Simulation summary

formula & space group & theory & volume [Å^3/atom] \\
\hline
Y$_5$GaGe$_3$ & Cm & r2SCAN+D3(BJ)-ATM & 24 \\
V$_3$Fe$_2$ & P4/mmm & DFT (PBEsol) & 12 \\
Y$_2$Sc$_8$AlGaN$_{12}$ & Cm & hybrid DFT (HSE06) & 11 \\
In6Ga4AsP5Sb4 & C2 & DFT (r2SCAN) & 27 \\